r2SCAN+rVV10 predicts that CuGa₂Se₃I (space group Cm) has an effective mass of holes in the b direction of 0.33 m_0, a valence-band hole effective mass at an angle of 3° to c of 1.8 m_0 and a hole effective mass at 3 degrees from the direction perpendicular to the bc plane of 15 m_0.